{"compound": "titanium nitride fluoride (TiNF)", "space_group": "Pmmn", "method": "rev-vdW-DF2", "net magnetic moment [μB per atom]": 0.00}
{"compound": "Al2MgN11Zr7", "space_group": "Cm", "method": "r²SCAN", "net magnetic moment [μB per atom]": 0.00}
{"compound": "InGa3Se4", "space_group": "Pnma", "method": "r2SCAN+rVV10", "net magnetic moment [μB per atom]": 0.00}
{"compound": "C4MoScTaTi", "space_group": "P63mc", "method": "r²SCAN", "net magnetic moment [μB per atom]": 0.00}
{"compound": "BCuO2 delafossite", "method": "r2SCANh", "net magnetic moment [μB per atom]": 0.00}
{"compound": "ordered Hg0.25Zn0.75Se", "space_group": "P-43m", "method": "r2SCAN+rVV10", "net magnetic moment [μB per atom]": 0.00}
{"compound": "ordered ZrSe2.5S0.5", "space_group": "Pm", "method": "r2SCAN+rVV10", "net magnetic moment [μB per atom]": 0.00}
{"compound": "scheelite-type hafnium silicate", "method": "r²SCAN", "net magnetic moment [μB per atom]": 0.00}
{"compound": "Hg2PoSe", "space_group": "Cmmm", "method": "r2SCAN+rVV10", "net magnetic moment [μB per atom]": 0.00}
{"compound": "Ni11O12", "space_group": "P-3m1", "method": "r2SCAN+U", "net magnetic moment [μB per atom]": 0.17}
{"compound": "Ba4Pt", "space_group": "Cmmm", "method": "r2SCAN+rVV10", "remark": "the magnetic order is undecided", "net magnetic moment [μB per atom]": 0.08}
{"compound": "I2MgSb2", "space_group": "R3m", "method": "HSE06+D3", "net magnetic moment [μB per atom]": 0.00}
{"compound": "Fe8MnSb8Ta6W", "space_group": "F-43m", "method": "r²SCAN", "net magnetic moment [μB per atom]": 0.12}
{"compound": "Ba3O5S2Sn2", "space_group": "P4/mmm", "method": "r2SCAN+rVV10", "net magnetic moment [μB per atom]": 0.00}
{"compound": "KZr11N12", "space_group": "P-3m1", "method": "r²SCAN", "net magnetic moment [μB per atom]": 0.00}
{"compound": "Sc4As2Se3", "space_group": "Immm", "method": "r²SCAN", "net magnetic moment [μB per atom]": 0.00}
{"compound": "Ba4Ni3H12", "space_group": "Im-3m", "method": "GGA-PBEsol", "net magnetic moment [μB per atom]": 0.00}
{"compound": "InGaS2", "space_group": "P2/m", "method": "r2SCAN+rVV10", "net magnetic moment [μB per atom]": 0.00}
{"compound": "Ga11SiO18", "space_group": "Cm", "method": "r²SCAN", "net magnetic moment [μB per atom]": 0.00}
{"compound": "CoHf2MgNi2Sb3", "space_group": "P3m1", "method": "r²SCAN", "net magnetic moment [μB per atom]": 0.00}
{"compound": "K2Al4GeSiAs2", "space_group": "P3m1", "method": "r2SCAN+rVV10", "net magnetic moment [μB per atom]": 0.00}
{"compound": "HfO4Yb2", "space_group": "Pbam", "method": "r²SCAN", "net magnetic moment [μB per atom]": 0.00}
{"compound": "B3Li3O12Te2", "space_group": "Ia-3d", "method": "r²SCAN", "net magnetic moment [μB per atom]": 0.00}
{"compound": "ZnNiP2O7", "space_group": "P21/c", "method": "r2SCAN+U", "net magnetic moment [μB per atom]": 0.00}